Computed values

Compound	Space group	System	Method	Remark	Result
Co2TiO4 (cobalt titanium oxide)	Imma, orthorhombic	point defect Ti_Co^{0} (4-fold site), 28-atom simulation cell, with respect to the elemental phases	DFT (PBEsol)	not the ground state	formation energy -5.36 eV
YNbSi	P4/nmm	(100) surface, 5.9 Å film	r2SCAN meta-GGA	-	surface formation energy 1.92 J/m²